Computed values

Compound & System & Theory & Remark & ⁷¹Ga quadrupolar coupling constant C_Q [MHz] \\
\hline
amorphous ternary oxide containing indium and gallium in a mole ratio of 1 to 5 & Ga atom (bonded to 4 O; to 5 O without the defect; 2.49 Å from the defect) at an O vacancy holding two H (charge +2; as one H on metal and a hydroxyl; the missing O was bonded to 3 Ga; nearest metals Ga at 1.8 Å, Ga at 2.1 Å, Ga at 2.1 Å, Ga at 3.1 Å and Ga at 3.6 Å) & LAK on r2SCAN geometries & such values missed their lab check; a learned potential made the glass & 23.0 \\
amorphous Ga-Zn oxide (Ga:Zn = 2:1) & Ga atom (bonded to 4 O; 3.41 Å from the defect) at an O vacancy (charge +2; the missing O was bonded to 2 Ga and 1 Zn; nearest metals Ga at 1.8 Å, Zn at 2.3 Å, Ga at 2.4 Å, Ga at 3.1 Å and Ga at 3.1 Å) & LAK on r2SCAN geometries & such values missed their lab check; a learned potential made the glass & -20.9 \\
amorphous ternary oxide containing indium and gallium in a mole ratio of 1 to 1 & Ga atom (bonded to 4 O at 1.85 to 1.91 Å), defect-free, quenched sample 7 & r2SCAN with semicore states & such values missed their lab check; a learned potential made the glass & 35.8 \\
a-Ga$_{2}$O$_{3}$ & Ga atom (bonded to 4 O; 3.60 Å from the defect) at interstitial H (charge +1; as a hydroxyl; nearest metals Ga at 2.4 Å, Ga at 2.5 Å, Ga at 2.5 Å, Ga at 2.6 Å and Ga at 3.0 Å) & HSE06 on r2SCAN geometries & such values missed their lab check; a learned potential made the glass & -8.1 \\